BaMg2Ag2Ga2 (R-3m), (10-11) surface, 7.8 Å film by r2SCAN+SOC (remark: doubtful: it includes the strain energy of another functional's geometry) → surface energy per unit area 0.96 J/m2
Zn8SSeTe6 (Pmm2), V_Te^{0} (site 1 of 3), 32-atom supercell, referenced to the pure elements by LDA (remark: doubtful: it includes the strain energy of another functional's geometry) → formation enthalpy 4.08 eV
(100) ordered Hg0.6Zn0.4Te surface (C2), t_film = 10.0 Å by PBEsol → calculated electronic band gap 1.24 eV
(001) InAuHf surface (Cmcm), t_film = 6.8 Å by r2SCAN+SOC → DOS near EF (about ±0.2 eV) 0.605 states/eV per atom
Pt2V3 (Fmmm) by PET-OMat-S (machine-learned potential) → volume per atom 14.2 Å³ per atom
Fe6Co2N (I4/mmm), (101) surface, 12.3 Å film by r2SCAN → vacuum work function 4.68 eV
Mn6Ag6Na6Te11S (P31m) by PBEsol+DMFT (remark: not the ground state) → largest screened d-shell local moment in the paramagnetic phase 4.835 Bohr magnetons, highest instantaneous on-site magnetic moment of the d electrons 4.852 Bohr magnetons
V6Au (R-3), (10-10) surface, 6.4 Å film by HSE06 → calculated electronic band gap 0.00 eV
(10-11) AlB2 surface (P6/mmm), t_film = 10.2 Å by PBEsol → calculated electronic band gap 0.00 eV
Ga6Sr (P4/mmm), V_Ga^{0} (3-fold site), 28-site supercell, μ_Ga at the Ga-rich limit by r2SCAN (remark: doubtful: it includes the strain energy of another functional's geometry) → formation enthalpy 1.18 eV
In2Pt4LaCa (P-6m2), Fe_Pt (next to 3 Ca, 3 In, 1 La and 4 Pt), 1 out of 16 by rev-vdW-DF2 → DOS near EF (about ±0.4 eV) 0.518 states/eV per atom, spin polarization around the Fermi energy -15.96 %, largest on-site spin moment 2.590 Bohr magnetons
NbW3S7Se (Cm) by vdW-DF3-opt1 → DOS near EF (about ±0.4 eV) 0.288 states/eV per atom